Simulation summary

scalar-relativistic PBE0 run on isolated neutral Sn–Tl atom pair, zero of energy at infinitely separated atoms, lowest electronic state obtained (remark: not checked against measurements; lacks spin-orbit coupling, which matters here) finished: interaction energy (2 Å apart) = 3.742 eV, interaction energy (2.2 Å apart) = 0.608 eV, interaction energy (2.4 Å apart) = -1.016 eV, interaction energy (2.6 Å apart) = -1.722 eV
DFT (PBEsol) run on Mn-doped antipolar orthorhombic Pbca HfO2 with 3.12% Mn on the cation sites and 1.56% charge-compensating O vacancies on the O sites, zero pressure, one Hf31MnO63 SQS (remark: not checked against measurements) finished: energy relative to the polar Pca21 phase = -13.3 meV per formula unit